{"compound": "rhombohedral cadmium metastannate", "system": "substitutional Sc on the Sn site, 1-in-8 replacement", "method": "BEEF-vdW", "net spin moment of the cell [μB]": 0.999, "largest spin moment on one atom [μB]": 0.096}
{"compound": "Sn4ZrS4Se6", "space_group": "P3m1", "system": "substitutional Sb on the Se site (site 4 of 6), 1-in-18 replacement", "method": "rVV10", "remark": "doubtful: the moment doesn't fit the electron count, so bands are partly filled on this k-mesh", "net spin moment of the cell [μB]": 0.717, "largest spin moment on one atom [μB]": 0.137}
{"compound": "GaCoTi2", "space_group": "P4/mmm", "system": "substitutional Ru on the Co site, 1-in-8 replacement", "method": "GGA-PBEsol", "remark": "doubtful", "net spin moment of the cell [μB]": 2.104}
{"compound": "SnZnSiO5", "space_group": "Amm2", "system": "neutral Zn-on-Sn antisite defect, 48 atoms per supercell", "method": "TM", "net spin moment of the cell [μB]": 1.999, "largest spin moment on one atom [μB]": 0.432}
{"compound": "β-distrontium silicate", "space_group": "P2_1/c", "system": "substitutional Rh on the Sr site (17-fold site), 1-in-8 replacement", "method": "optB86b-vdW", "net spin moment of the cell [μB]": 3, "largest spin moment on one atom [μB]": 2.180}
{"compound": "titanite-type TaAlCaO5", "system": "substitutional Cd on the Al site, 1-in-4 replacement", "method": "SCAN+rVV10", "net spin moment of the cell [μB]": 1, "largest spin moment on one atom [μB]": 0.256}
{"compound": "Ge2Bi2STe4", "space_group": "R3m", "system": "neutral vacancy on the Ge sublattice (next to 3 Te), 36 atoms per supercell", "method": "HSE", "remark": "doubtful", "net spin moment of the cell [μB]": 0.499, "largest spin moment on one atom [μB]": 0.036}
{"compound": "In6As5Sb", "space_group": "P-4m2", "system": "substitutional Zn on the In site (site 3 of 3), 8.33% Zn substitution", "method": "HSE", "remark": "doubtful", "net spin moment of the cell [μB]": 0.000, "largest spin moment on one atom [μB]": 0.000}